Calculated properties

crystal, space group, system, functional, result
CdHgSSe, "Cm, #8", -, BLYP, calculated energy of the lowest unoccupied state relative to the highest occupied state 0.033 eV
Ca3FeN3, "Cmcm, #63", -, DFT (PBEsol), average volume per atom 14.7 Å3/atom
YZnRhGe2, I-4m2, "neutral Rh vacancy, 25-atom cell", r2SCAN+D3(BJ)-ATM, average DOS within approximately ±0.4 eV of the Fermi level 0.352 states/eV per atom
LaNiCuGa, R3m, "(11-20) surface, 6.3 Å film", HSE06 hybrid DFT, calculated VBM–CBM gap 0.00 eV
Mg4Pd5Au, "P4/mmm, #123", "(110) face, film thickness 6.8 Å", r2SCAN meta-GGA, average distance from each atom to its closest neighbor 2.664 Å; film thickness (nucleus to nucleus) 4.764 Å; shortest interatomic distance d_min 2.601 Å
ScZrN2, "P4/mmm, #123", "(110) face, film thickness 9.0 Å", PET-OMat-S (machine-learned potential), surface formation energy 1.19 J/m^2
RhPt4, "R-3m, #166", -, r2SCAN meta-GGA, heat of formation 0.00 eV atom⁻¹
SrAuBiSe3, "P2_1/m, #11", "neutral V_Se (next to 2 Au), 24-site supercell", DFT (PBEsol), max. displacement of host atoms 0.471 Å
Au4Si, "I-42m, #121", "(110) face, film thickness 15.9 Å", r2SCAN meta-GGA, work function 4.47 eV
Sc5Hf3N8, "R-3m, #166", "C_N (next to 2 Hf and 4 Sc), 1-in-16 replacement", r2SCAN meta-GGA, energy of substitution 2.17 eV
MgSc4C2S, "P-6m2, #187", "neutral S_C, 32-site supercell", r2SCAN+rVV10, average DOS within approximately ±0.4 eV of the Fermi level 0.485 states/eV per atom
Mg4Pt2PdAg, "R-3m, #166", "(11-20) face, film thickness 9.0 Å", r2SCAN meta-GGA, average DOS within approximately ±0.2 eV of the Fermi level 0.353 states/eV per atom